Relaxed structures from a DFT study of these cases:
- C on O's site with added H near the interface of amorphous Al2O3 on amorphous In3GaZn2O8
- C on O's site near the interface of amorphous Al2O3 on amorphous In3GaZn2O8

They can include metastable forms and reference structures, such as a clean host or a free molecule. Learned potentials proposed many of the starting structures, and made any amorphous part.

A periodic cell (Al52CGa10HIn30O157Zn20, charge +1, net moment 2 μB), relaxed in r2SCAN:
271
Lattice="11 0 0 0 11 0 0 0 26.1985" pbc="T T T"
O 0.32 10.07 0.211
O 7.533 9.479 0.25
In 8.223 3.522 0.409
In 2.547 3.749 0.648
O 5.526 7.164 0.614
Zn 6.93 0.244 0.814
Zn 3.587 0.342 0.777
O 9.222 5.184 1
Ga 5.72 5.277 1.046
In 3.455 7.457 1.103
In 9.388 9.112 1.084
O 5.97 3.197 1.155
O 1.307 7.738 1.161
O 3.845 5.221 1.42
In 0.084 6.033 1.419
Zn 0.039 2.422 1.628
O 9.171 2.239 1.711
O 3.266 9.675 1.736
O 3.287 2.039 1.915
Zn 1.331 9.721 1.958
O 1.032 3.978 2.27
O 5.843 0.113 2.432
O 9.442 7.494 2.41
O 0.858 0.792 2.564
O 8.851 10.524 2.575
O 6.526 5.64 2.747
Zn 8.459 5.73 2.708
In 5.324 2.124 2.794
O 3.938 7.268 3.165
Zn 4.12 5.195 3.419
Ga 10.322 0.099 3.513
Ga 2.333 1.541 3.471
Zn 8.866 2.737 3.532
O 0.569 6.516 3.616
O 0.24 9.444 3.634
In 4.289 9.461 3.558
O 7.159 1.974 3.933
O 9.442 4.513 4.009
Ga 10.198 7.742 4.118
In 7.268 10.705 4.141
O 4.704 3.531 4.208
O 6.155 8.931 4.213
O 3.543 0.37 4.271
In 0.646 4.439 4.313
Zn 2.311 7.129 4.284
O 10.046 1.515 4.606
In 6.423 6.895 4.554
O 2.65 5.296 4.824
O 1.769 2.579 4.888
O 8.548 7.138 5.015
O 2.948 8.722 5.218
Zn 1.187 9.506 5.367
In 6.316 2.881 5.62
O 8.853 10.172 5.568
O 6.862 4.994 5.66
O 10.859 8.105 5.905
Zn 4.316 0.488 6.034
O 6.352 0.498 5.978
In 8.963 5.005 6.053
In 3.147 3.879 6.168
O 0.109 4.838 6.311
O 5.167 6.927 6.252
In 9.162 1.053 6.467
Zn 1.175 1.599 6.522
O 4.513 2.362 6.598
O 8.134 2.96 6.747
In 8.89 8.415 6.833
O 1.195 10.666 6.863
Zn 0.399 6.565 7.053
In 3.893 8.246 7.102
Zn 5.878 5.476 7.287
O 10.612 1.993 7.524
O 4.315 10.284 7.599
O 2.123 2.849 7.742
O 9.372 6.434 7.659
O 1.794 7.751 7.87
O 4.186 4.712 8.043
O 7.177 8.744 7.968
In 6.446 10.76 7.981
Ga 0.941 9.463 8.2
O 8.367 0.558 8.38
In 4.012 2.544 8.671
In 7.782 2.778 8.838
O 10.189 9.171 8.798
O 5.953 1.712 8.901
O 6.84 4.83 8.898
In 0.375 3.049 9.085
Zn 8.639 5.615 9.248
O 4.396 7.998 9.219
O 9.439 3.868 9.757
Zn 2.286 7.496 9.802
O 1.831 9.645 9.825
In 3.97 10.085 9.833
In 6.577 8.162 9.88
O 3.307 1.065 9.969
In 4.835 5.242 9.99
In 9.293 0.092 10.161
O 6.085 10.204 10.192
Ga 10.161 8.074 10.342
O 10.879 1.364 10.38
O 1.803 3.821 10.387
O 8.514 7.217 10.411
Zn 1.533 0.456 10.576
O 0.527 6.919 10.641
O 4.639 3.289 10.697
Zn 5.927 1.583 10.887
O 7.933 1.67 10.853
O 3.208 6.306 11.043
O 6.036 6.492 11.135
Ga 3.025 2.863 11.525
O 9.86 9.537 11.519
In 9.135 2.989 11.845
In 1.409 5.344 11.839
O 3.764 9.511 11.975
O 2.065 1.423 12.204
Zn 7.867 6.47 12.158
In 4.505 7.46 12.271
O 10.941 3.694 12.527
O 5.324 1.224 12.677
O 8.037 4.613 12.652
O 6.258 8.544 12.69
Zn 5.544 10.334 12.758
O 2.849 4.12 12.885
O 9.937 1.296 13.249
Ga 0.66 1.888 13.237
Ga 9.902 9.048 13.307
O 8.72 7.622 13.519
In 2.502 9.433 13.631
O 0.671 5.784 13.847
O 0.616 8.524 13.825
O 3.403 7.494 13.982
Ga 5.908 2.048 14.19
O 5.692 3.9 14.206
Al 10.897 4.283 14.213
Al 7.528 4.241 14.309
Zn 3.875 4.504 14.36
C 1.965 0.408 14.461
H 2.8 1.11 14.528
O 7.716 2.435 14.454
In 7.107 8.498 14.597
O 6.339 10.452 14.668
O 0.868 2.928 14.771
Al 0.7 7.129 14.924
O 9.438 9.963 14.868
O 9.405 4.514 15.101
In 9.149 1.09 15.222
O 7.257 5.724 15.371
O 3.052 9.316 15.735
Al 3.631 7.578 15.842
O 5.236 1.576 15.915
O 4.045 5.736 15.914
O 10.199 7.265 15.892
Al 8.93 6.014 16.015
O 5.594 7.673 15.951
O 1.901 6.812 16.136
Al 6.134 0.062 16.29
O 2.982 3.496 16.296
Al 9.761 8.971 16.334
Al 5.755 5.85 16.42
Al 1.915 10.451 16.431
Al 1.186 2.633 16.522
O 8.072 8.439 16.626
O 10.363 2.062 16.713
Al 2.352 5.16 16.709
O 7.814 0.396 16.793
O 2.003 1.124 16.915
O 0.309 9.721 16.941
Al 4.522 2.857 16.967
O 0.616 4.324 17.029
O 5.718 4.172 17.232
Al 9.75 3.597 17.397
O 5.475 9.841 17.388
Al 6.523 8.276 17.497
O 8.856 5.178 17.575
O 8.019 2.887 17.831
O 3.813 7.734 17.863
O 6.588 6.416 17.98
Al 7.236 4.448 18.142
O 2.595 10.242 18.217
Al 7.894 1.229 18.35
Al 4.093 9.377 18.37
O 4.179 2.019 18.461
O 2.514 5.308 18.457
Al 0.799 9.628 18.713
Al 2.512 1.149 18.766
O 1.405 2.597 18.803
Al 2.678 6.962 18.974
Al 1.072 4.389 19.109
O 6.445 0.615 19.17
O 10.174 3.51 19.189
O 1.296 8.009 19.167
O 6.792 8.566 19.25
O 10.118 9.117 19.277
O 9.309 0.891 19.369
O 0.004 5.776 19.45
Al 10.856 1.869 19.541
O 0.793 0.235 19.553
Al 7.173 6.833 19.709
O 7.465 4.759 19.888
Al 10.623 7.454 19.924
Al 5.052 1.561 19.983
Al 9.396 5.06 19.962
O 8.885 6.836 20.045
O 4.497 9.375 20.151
Al 6.344 10.014 20.308
Al 9.433 10.37 20.282
O 3.319 0.902 20.425
O 3.39 6.802 20.57
O 1.796 4.335 20.912
O 5.888 6.414 20.877
O 5.881 2.854 20.973
O 7.932 10.235 21.089
O 0.406 1.924 21.275
Al 6.095 4.658 21.332
Al 4.788 7.783 21.324
O 5.532 0.384 21.393
Al 0.923 0.215 21.488
O 2.035 9.838 21.54
Al 3.756 10.493 21.505
O 9.803 4.657 21.638
O 0.11 7.452 21.633
Al 2.902 5.516 21.665
O 10.38 10.423 21.742
O 6.132 8.806 21.974
Al 1.329 3.116 22.103
O 4.323 4.59 22.211
Al 6.474 1.695 22.315
Al 1.658 8.177 22.403
Al 0.069 5.776 22.54
O 3.583 8.309 22.593
O 8.136 2.302 22.693
Al 7.51 9.591 22.678
O 7.142 4.869 22.833
O 1.846 6.327 22.82
O 2.723 2.432 23.01
Al 8.778 4.106 22.98
O 0.598 4.067 23.345
O 3.941 10.931 23.308
O 0.984 0.438 23.431
Al 10.403 10.01 23.442
Al 4.105 3.414 23.521
O 8.934 8.911 23.485
O 6.983 0.098 23.575
O 5.548 2.4 23.692
O 9.771 5.896 23.78
Al 2.614 0.881 23.893
O 0.702 8.825 23.868
O 4.953 6.448 24.06
Al 6.499 5.771 24.238
Al 4.093 7.916 24.221
Al 8.514 1.524 24.27
Al 9.194 7.386 24.433
Al 5.37 10.81 24.363
O 9.798 0.333 24.574
O 9.302 3.363 24.605
O 5.337 9.104 24.826
O 7.498 7.122 24.85
Al 0.029 3.861 24.978
O 3.969 3.394 25.303
Al 0.493 0.613 25.374
O 2.766 8.047 25.351
O 2.311 0.625 25.567
Al 5.649 2.592 25.597
O 6.544 4.609 25.574
Al 0.974 8.413 25.63
O 7.423 1.789 25.659
O 5.15 0.772 25.84
O 10.22 7.771 25.808
Al 6.501 8.221 25.838
O 0.422 2.339 25.865
O 0.989 4.963 25.972

A periodic cell (Al52CGa10HIn30O157Zn20, charge +2, net moment 1 μB), relaxed in r2SCAN:
271
Lattice="11 0 0 0 11 0 0 0 26.1985" pbc="T T T"
O 0.313 10.07 0.228
O 7.541 9.469 0.27
In 8.227 3.481 0.456
O 5.539 7.161 0.64
In 2.56 3.745 0.678
Zn 6.914 0.226 0.819
Zn 3.58 0.344 0.785
O 9.242 5.148 1.004
Ga 5.735 5.273 1.062
In 3.464 7.453 1.105
In 9.4 9.117 1.107
O 5.987 3.173 1.185
O 1.32 7.736 1.162
O 3.864 5.214 1.44
In 0.098 6.025 1.418
Zn 0.06 2.396 1.649
O 3.28 9.675 1.741
O 9.194 2.205 1.753
O 3.306 2.028 1.935
Zn 1.347 9.724 1.957
O 1.06 3.944 2.288
O 9.478 7.465 2.391
O 5.869 0.089 2.457
O 0.882 0.78 2.615
O 8.885 10.505 2.638
Zn 8.481 5.709 2.707
In 5.334 2.099 2.825
O 6.547 5.629 2.767
O 3.99 7.27 3.16
Zn 4.171 5.196 3.431
Ga 2.368 1.526 3.497
In 4.356 9.477 3.532
Ga 10.352 0.089 3.579
Zn 8.921 2.7 3.58
O 0.617 6.488 3.6
O 0.26 9.421 3.617
O 7.188 1.957 3.939
O 9.486 4.495 4.008
Ga 10.242 7.713 4.093
O 4.733 3.525 4.247
In 7.32 10.713 4.183
O 3.641 0.403 4.281
In 0.69 4.427 4.326
Zn 2.364 7.124 4.272
O 6.196 8.954 4.268
In 6.462 6.907 4.556
O 10.093 1.502 4.699
O 2.68 5.293 4.83
O 1.81 2.56 4.924
O 8.585 7.129 4.985
O 3.024 8.73 5.19
Zn 1.246 9.47 5.308
In 6.385 2.855 5.636
O 8.922 10.19 5.621
O 6.902 4.96 5.68
O 10.935 8.059 5.856
O 6.442 0.531 6.047
In 9.001 5.009 6.025
Zn 4.385 0.485 6.057
In 3.22 3.852 6.131
O 5.195 6.92 6.238
O 0.144 4.767 6.353
In 9.251 1.01 6.596
Zn 1.241 1.56 6.55
O 4.577 2.356 6.643
O 8.246 2.928 6.759
In 8.969 8.418 6.824
O 1.339 10.628 6.793
Zn 0.451 6.535 7.03
In 3.94 8.28 7.078
Zn 5.877 5.464 7.264
O 9.394 6.434 7.582
O 4.371 10.339 7.659
O 10.764 1.704 7.776
O 2.158 2.876 7.752
O 1.863 7.713 7.828
O 7.188 8.773 7.871
O 4.199 4.707 8.037
In 6.523 10.797 8.047
Ga 0.986 9.416 8.104
O 8.419 0.632 8.592
O 10.268 9.021 8.616
In 4.03 2.558 8.694
In 7.767 2.826 8.805
O 6.854 4.831 8.891
O 5.951 1.724 8.985
In 0.42 3.139 9.044
Zn 8.574 5.767 9.154
O 4.375 8.007 9.167
O 9.505 4.032 9.583
In 6.561 8.16 9.738
O 1.872 9.697 9.734
Zn 2.305 7.48 9.772
In 4.011 10.132 9.849
In 4.806 5.298 9.957
O 3.233 1.189 10.147
O 6.15 10.18 10.213
Ga 10.19 8.131 10.277
O 8.519 7.297 10.373
Zn 1.456 0.409 10.467
In 9.209 0.363 10.518
O 1.739 3.792 10.485
O 0.541 6.933 10.605
O 10.95 1.53 10.733
O 4.63 3.362 10.722
O 7.952 2.063 10.938
Zn 5.957 1.795 10.963
O 6.007 6.579 11.015
O 3.196 6.285 11.058
O 9.96 9.623 11.379
Ga 3.014 2.812 11.51
In 8.941 3.753 11.6
In 1.416 5.377 11.883
O 3.89 9.457 11.874
Zn 7.796 6.938 12.236
In 4.525 7.443 12.265
O 1.992 1.294 12.43
O 10.705 3.684 12.597
O 5.424 1.176 12.664
O 7.828 5.021 12.683
Zn 5.628 10.258 12.695
Ga 0.179 1.855 12.776
O 6.311 8.402 12.821
O 2.776 3.992 12.927
O 9.927 0.558 13.172
Ga 10.011 9.519 13.326
O 8.865 8.007 13.476
C 2.51 0.668 13.569
In 2.584 9.533 13.608
O 0.635 5.76 13.8
O 0.648 8.683 13.843
O 3.404 7.59 13.947
Ga 6.034 1.979 14.186
O 5.753 3.829 14.204
H 2.99 1.36 14.259
O 7.846 2.451 14.344
Zn 3.923 4.346 14.344
Al 7.549 4.307 14.3
Al 10.98 4.208 14.436
O 0.539 2.468 14.554
O 6.388 10.487 14.649
In 7.241 8.568 14.692
Al 0.659 7.181 14.823
O 9.325 4.54 14.997
O 9.475 9.995 15.116
In 9.185 1.068 15.23
O 7.242 5.763 15.4
O 3.061 9.409 15.716
O 4.025 5.748 15.821
Al 3.609 7.624 15.792
O 5.28 1.57 15.899
O 10.192 7.226 15.886
Al 8.94 5.963 16.018
O 1.896 6.889 16.037
O 5.589 7.697 15.976
O 3.015 3.433 16.145
O 0.701 4.353 16.221
Al 6.124 0.046 16.289
Al 1.143 2.551 16.265
Al 5.718 5.877 16.393
Al 9.796 8.902 16.448
Al 2.324 5.166 16.507
Al 1.933 10.361 16.582
O 8.09 8.404 16.734
O 7.775 0.428 16.814
O 1.946 1.071 16.801
O 10.316 2.095 16.77
Al 4.52 2.838 16.919
O 0.355 9.64 17.043
O 5.657 4.195 17.212
O 5.469 9.833 17.4
Al 9.499 3.448 17.504
Al 6.506 8.258 17.525
O 8.817 5.099 17.564
O 3.768 7.735 17.845
O 7.853 2.856 17.941
O 6.554 6.386 18.013
Al 7.132 4.49 18.174
O 2.356 5.277 18.298
O 2.613 10.26 18.281
Al 7.813 1.173 18.399
O 4.15 2.021 18.43
Al 4.1 9.358 18.393
Al 2.487 1.185 18.732
O 1.364 2.642 18.726
Al 0.798 9.607 18.811
Al 2.638 6.908 18.915
O 6.379 0.566 19.208
O 10.134 3.494 19.184
O 1.284 7.973 19.21
Al 1.134 4.365 19.269
O 6.745 8.544 19.285
O 10.115 9.106 19.337
O 9.274 0.877 19.377
O 0.783 0.258 19.545
Al 10.837 1.855 19.518
O 0.011 5.725 19.493
Al 7.155 6.821 19.74
O 7.443 4.765 19.916
Al 5.013 1.565 19.989
Al 9.372 5.039 19.984
O 8.882 6.814 20.019
Al 10.615 7.426 19.953
O 4.462 9.365 20.173
Al 9.402 10.366 20.312
O 3.283 0.934 20.418
Al 6.304 9.997 20.351
O 3.389 6.728 20.505
O 1.862 4.29 20.944
O 5.878 6.408 20.915
O 5.861 2.848 20.98
O 7.901 10.226 21.112
O 0.411 1.95 21.25
Al 4.758 7.774 21.302
O 5.484 0.387 21.418
Al 6.081 4.65 21.367
Al 0.908 0.237 21.513
O 2.012 9.841 21.533
Al 3.728 10.521 21.502
O 9.79 4.645 21.657
Al 2.923 5.522 21.698
O 0.072 7.445 21.665
O 10.362 10.447 21.759
O 6.094 8.805 21.984
Al 1.337 3.091 22.149
O 4.33 4.591 22.249
Al 6.456 1.685 22.331
Al 1.633 8.174 22.414
Al 0.045 5.766 22.573
O 3.549 8.241 22.581
O 8.122 2.289 22.702
Al 7.479 9.573 22.702
O 1.819 6.311 22.813
O 7.134 4.857 22.86
O 2.738 2.431 23.04
Al 8.765 4.09 23.005
O 3.914 10.897 23.32
O 0.984 0.477 23.422
O 0.587 4.056 23.362
Al 10.369 9.992 23.45
O 8.914 8.89 23.488
O 6.962 0.086 23.582
Al 4.112 3.417 23.559
O 5.546 2.392 23.714
O 9.755 5.876 23.809
Al 2.614 0.878 23.915
O 0.697 8.844 23.874
O 4.939 6.423 24.108
Al 4.088 7.901 24.22
Al 8.514 1.522 24.284
Al 6.492 5.755 24.269
Al 5.353 10.795 24.371
Al 9.182 7.373 24.456
O 9.792 0.318 24.577
O 9.295 3.34 24.619
O 5.339 9.087 24.825
O 7.49 7.11 24.869
Al 0.019 3.848 25.003
O 3.976 3.381 25.337
O 2.763 8.05 25.348
Al 0.481 0.606 25.381
O 2.296 0.61 25.58
Al 5.655 2.58 25.623
O 6.549 4.59 25.602
Al 0.975 8.416 25.638
O 7.426 1.768 25.679
O 10.224 7.773 25.81
O 5.145 0.757 25.85
O 0.407 2.324 25.882
Al 6.501 8.216 25.854
O 0.999 4.946 25.985

A periodic cell (Al52CGa10HIn30O157Zn20, charge +1), relaxed in r2SCAN:
271
Lattice="11 0 0 0 11 0 0 0 26.1985" pbc="T T T"
O 0.307 10.066 0.217
O 7.545 9.479 0.259
In 8.213 3.479 0.487
O 5.544 7.177 0.623
In 2.567 3.764 0.666
Zn 6.9 0.226 0.823
Zn 3.565 0.367 0.768
O 9.25 5.133 1.033
Ga 5.745 5.29 1.045
In 3.466 7.477 1.094
O 1.313 7.728 1.149
In 9.398 9.113 1.113
O 5.985 3.17 1.173
O 3.869 5.239 1.411
In 0.112 6.006 1.43
Zn 0.061 2.428 1.65
O 3.274 9.691 1.722
O 9.201 2.231 1.798
O 3.3 2.046 1.913
Zn 1.34 9.719 1.951
O 1.066 3.98 2.284
O 9.478 7.459 2.389
O 5.86 0.111 2.459
O 0.868 0.791 2.6
O 6.562 5.627 2.747
Zn 8.501 5.697 2.74
O 8.894 10.51 2.654
In 5.338 2.119 2.84
O 3.98 7.299 3.153
Zn 4.166 5.235 3.399
Ga 2.352 1.542 3.474
In 4.366 9.516 3.519
Ga 10.363 0.091 3.602
O 0.606 6.488 3.629
O 0.25 9.411 3.6
Zn 8.972 2.682 3.65
O 7.212 1.961 3.933
O 9.543 4.492 4.085
Ga 10.223 7.713 4.098
O 4.739 3.572 4.227
O 6.208 8.961 4.232
In 7.343 10.721 4.217
O 3.626 0.432 4.268
Zn 2.363 7.161 4.282
In 0.715 4.433 4.365
In 6.446 6.913 4.532
O 10.151 1.487 4.769
O 2.66 5.327 4.818
O 1.823 2.587 4.907
O 8.562 7.116 4.98
O 3.023 8.776 5.207
Zn 1.235 9.451 5.295
In 6.499 2.798 5.683
O 6.895 4.917 5.695
O 8.919 10.211 5.673
O 10.905 8.053 5.862
Zn 4.393 0.507 6.037
O 6.407 0.502 6.038
In 3.362 3.875 6.026
In 8.973 5.012 6.069
O 5.198 6.951 6.226
Zn 1.356 1.563 6.584
O 4.665 2.374 6.631
O 0.165 4.722 6.574
In 9.515 0.938 6.743
O 0.941 10.678 6.702
O 8.402 2.887 6.785
In 8.893 8.434 6.838
Zn 0.4 6.601 7.08
In 3.959 8.321 7.102
Zn 5.886 5.502 7.262
O 2.247 2.957 7.621
O 9.351 6.46 7.585
O 4.297 10.407 7.675
O 1.829 7.775 7.843
O 7.115 8.816 7.922
O 4.194 4.764 8.022
O 10.993 1.7 8.139
Ga 0.883 9.431 8.08
In 6.49 10.846 8.073
O 8.444 0.637 8.597
In 0.457 3.726 8.579
O 10.18 9.014 8.644
In 4.086 2.632 8.656
In 7.798 2.845 8.817
O 6.831 4.848 8.892
O 5.964 1.749 9.021
Zn 8.517 5.816 9.179
O 4.295 8.064 9.213
O 9.512 4.113 9.54
O 1.707 10.035 9.597
Zn 1.133 0.931 9.694
Zn 2.305 7.445 9.747
In 6.509 8.215 9.807
In 4.827 5.359 9.94
In 3.8 10.246 9.85
O 3.041 1.396 10.086
Ga 10.141 8.176 10.334
O 5.99 10.222 10.272
O 1.566 3.92 10.404
O 8.484 7.308 10.419
In 9.18 0.364 10.553
O 4.612 3.43 10.705
O 0.554 7.04 10.666
O 10.858 1.494 11.037
Zn 5.951 1.955 11.034
O 7.934 2.098 10.963
O 3.187 6.286 11.062
O 6.015 6.587 11.095
Ga 2.906 2.942 11.347
O 9.815 9.606 11.49
In 9.038 3.753 11.562
In 1.379 5.431 11.917
O 3.747 9.477 11.863
Zn 7.792 6.82 12.269
In 4.489 7.475 12.263
Zn 5.656 10.277 12.381
O 2.175 1.283 12.518
O 5.394 1.142 12.673
O 10.637 3.62 12.777
O 7.944 4.929 12.823
O 6.253 8.504 12.817
Ga 0.148 1.795 12.88
O 2.76 4.014 12.86
Ga 9.971 9.432 13.406
O 10.145 0.403 13.521
C 2.699 0.748 13.52
O 8.817 7.893 13.529
In 2.534 9.51 13.611
O 0.603 5.709 13.873
O 3.354 7.551 13.934
O 0.63 8.656 13.931
H 3.344 1.384 14.15
O 5.782 3.654 14.248
Ga 6.114 1.77 14.251
Zn 3.969 4.228 14.272
O 7.904 2.327 14.434
Al 7.571 4.165 14.402
Al 10.975 4.154 14.541
O 0.727 2.471 14.594
In 7.22 8.655 14.664
O 6.452 10.607 14.725
Al 0.68 7.13 14.881
O 9.273 9.809 15.207
In 9.207 0.935 15.377
O 9.347 4.388 15.368
O 7.224 5.618 15.474
O 3.088 9.366 15.693
O 4.037 5.686 15.774
Al 3.629 7.571 15.763
O 5.604 7.649 15.943
O 5.299 1.522 15.996
O 10.26 7.151 15.955
O 1.933 6.843 16.068
O 3.027 3.395 16.16
Al 8.819 6.112 16.185
Al 1.212 2.504 16.347
O 0.698 4.301 16.346
Al 6.16 0.033 16.404
Al 5.694 5.805 16.406
Al 2.36 5.117 16.518
Al 9.801 8.788 16.518
Al 1.97 10.295 16.587
O 2.026 0.996 16.762
O 10.381 2.027 16.807
O 8.132 8.043 16.754
O 7.826 0.322 16.94
Al 4.521 2.803 16.949
O 0.367 9.611 17.01
Al 9.596 3.589 17.236
O 5.633 4.152 17.272
O 5.495 9.755 17.413
Al 6.499 8.158 17.523
O 8.82 5.196 17.725
O 7.944 2.888 17.813
O 3.781 7.687 17.835
O 6.481 6.343 18.041
Al 7.147 4.454 18.178
O 2.382 5.246 18.303
O 2.635 10.203 18.282
Al 7.844 1.248 18.419
Al 4.116 9.297 18.398
O 4.142 1.989 18.458
O 1.413 2.609 18.626
Al 2.504 1.137 18.726
Al 0.801 9.591 18.786
Al 2.626 6.882 18.903
O 10.223 3.534 19.041
O 6.389 0.602 19.189
Al 1.095 4.341 19.205
O 1.281 7.967 19.193
O 6.76 8.517 19.272
O 10.094 9.109 19.273
O 9.28 0.916 19.398
Al 10.844 1.867 19.39
O 0.79 0.251 19.47
O 0.035 5.755 19.474
Al 7.148 6.791 19.75
O 7.424 4.727 19.923
Al 9.38 5.038 19.858
Al 10.6 7.428 19.937
Al 5.004 1.547 20.003
O 8.874 6.813 20.015
O 4.474 9.338 20.166
Al 6.311 9.981 20.327
Al 9.398 10.377 20.277
O 3.261 0.901 20.432
O 3.387 6.725 20.495
O 1.847 4.271 20.893
O 5.874 6.389 20.923
O 5.853 2.822 20.992
O 7.903 10.225 21.087
O 0.422 1.95 21.152
Al 4.762 7.753 21.307
Al 0.921 0.243 21.44
O 5.481 0.357 21.397
Al 6.082 4.626 21.358
O 2 9.818 21.491
Al 3.723 10.48 21.499
O 9.78 4.64 21.571
O 0.054 7.466 21.644
Al 2.907 5.495 21.654
O 10.379 10.441 21.704
O 6.107 8.787 21.971
Al 1.313 3.081 22.1
O 4.317 4.579 22.228
Al 6.464 1.656 22.336
Al 1.623 8.168 22.388
Al 0.022 5.762 22.5
O 3.546 8.254 22.569
O 8.127 2.289 22.691
Al 7.483 9.578 22.683
O 7.13 4.848 22.849
O 1.801 6.298 22.761
O 2.716 2.438 23.02
Al 8.778 4.114 22.959
O 0.549 4.04 23.317
O 3.9 10.896 23.306
O 0.973 0.475 23.358
Al 10.396 10.023 23.408
Al 4.103 3.406 23.54
O 8.93 8.917 23.463
O 6.936 0.082 23.552
O 5.538 2.38 23.704
O 9.727 5.886 23.735
Al 2.59 0.877 23.878
O 0.701 8.849 23.854
O 4.944 6.431 24.078
Al 4.086 7.903 24.209
Al 8.552 1.579 24.286
Al 6.496 5.76 24.252
Al 9.188 7.388 24.415
Al 5.341 10.799 24.358
O 9.803 0.339 24.552
O 9.29 3.363 24.602
O 7.493 7.127 24.837
O 5.331 9.092 24.816
Al 0.021 3.841 24.977
O 3.976 3.386 25.318
O 2.756 8.044 25.331
Al 0.468 0.605 25.391
O 2.28 0.61 25.547
Al 5.654 2.58 25.612
O 6.553 4.604 25.594
Al 0.963 8.408 25.622
O 7.437 1.774 25.669
O 5.142 0.76 25.838
O 10.216 7.77 25.784
Al 6.508 8.227 25.835
O 0.382 2.321 25.874
O 0.996 4.941 25.956
